DFT results

- an extra Cd atom in amorphous InGaZnO4, charge +2, mean over cells' lowest sites: DFT-r2SCAN (remark: this method missed its lab check; a learned potential made the glass) shortest interatomic distance from Cd 2.18 Å